Simulation summary

With HSE06 hybrid DFT, we obtain for Ga₅As₃Te₃ (space group Pmm2) a calculated band gap of 0.40 eV. Calculations on Hg3USe2Cl6 (space group C2/m) with HSE06 hybrid DFT yield a calculated band gap of 2.35 eV.